- S2 Si1, nanosheet: DFT (PBEsol) effective mass of electrons 0.27 m₀
- Mg1 S1 (space group P6_3mc): HSE06@PBE calculated smallest valence-to-conduction band gap at the same k-point 4.644 eV
- Pt2 S7 Se1 Ti2 (space group Cm): PET-OMat-S (machine-learned potential) bulk modulus 48 GPa
- Al2 N1 P1 (space group P-6m2): PBE+D3(BJ) cell length a 3.654 angstrom, lattice parameter c 5.514 angstrom, volumetric mass density 2.577 g cm⁻³, ⟨dNN⟩ 2.110 angstrom
- Ca1 O6 Sn1 Zr2 (space group P4/mmm): HSE06@PBE calculated electronic band gap 4.05 eV
- AuPdSn2 (space group P-31m): DFT (PBE) formation energy from the elements -0.26 eV per atom
- O2 Ti1 (space group P3_221): PET-OMat-S (machine-learned potential) energy per atom referenced to the P6222 structure 0.00 meV atom⁻¹
- Co12 Mo1 Nb3 (space group P4/mmm), (001) plane strained biaxially by +2%: SevenNet-0 (machine-learned potential) E_strain 4.923 meV atom⁻¹, mean in-plane stress σ∥ (positive = tensile) 3.063 GPa
- Ni1 P1 S3 (space group C2/m): rev-vdW-DF2 ⟨dNN⟩ (Ni site, 6-fold coordination) 2.418 angstrom
- rhombohedral KNbO3, biaxially strained by +2% in the (0001) plane, cell otherwise fixed: GW (G₀W₀@PBEsol) calculated electronic band gap 4.43 eV
- Ti2NbTaSi4 (space group Pmmm), +1.6% biaxial strain in the (010) plane: PET-OMAD-S (machine-learned potential) E_strain 7.518 meV atom⁻¹, mean in-plane stress σ∥ (positive = tensile) 4.817 GPa
- SnO, sheet, +0.8% biaxial strain in its plane: DFT (PBEsol) electron affinity (EA) 2.99 eV